Crystal, Symmetry, System, Theory, Result
Ti2TaMo3, Cmmm, -, PET-OMAD-S (machine-learned potential), cell volume per atom 15.7 Å^3/atom
awaruite (FeNi3), -, "(111) face, 4.0 Å film", vdW-DF-C09, E_vac − E_F 5.05 eV